DFT results

bilayer of WSiGeN4 (N-Si-N-W-N-Ge-N from the bottom) on WSi2N4 with its upper layer shifted 7/12 of the cell's long diagonal from AbBcBbA AcCbCcA stacking, sites lettered from the bottom, anions in capitals, strained to a common lattice, AbBcBbA BaAcAaB is at 1/3 / r2SCAN+rVV10 (remark: not checked against measurements) / E − E(AbBcBbA BaAcAaB): 45.25 meV per unit cell / interlayer gap Δz between the interfacial atomic planes: 3.131 Å / ΔV (top vacuum − bottom vacuum): -554.5 mV